Computed values

r²SCAN+rVV10 predicts that hexagonal BeO(112̄0) deposited on orthorhombic Ag₂SiO₃(001) has a work of separation of 1.07 J/m², a shortest distance across of 1.57 Å and an interface dipole of 0.789 eV.
r²SCAN+rVV10 predicts that fcc Ag(110) deposited on orthorhombic HfGeTe₄(010) has a shortest distance across of 2.75 Å and an interface dipole of -0.378 eV.
r²SCAN with HSE06 band edges predicts that a-Al₂O₃ with an AlSb overlayer (remark: a learned potential made the glass; doubtful) has a hole barrier of 4.79 eV.
r²SCAN+rVV10 gives Im-3m Mo(110) on Cmcm Fe3Al2Si4(001) a work of separation of 4.52 J/m², a shortest distance across of 2.40 Å and a contact potential of 0.179 eV.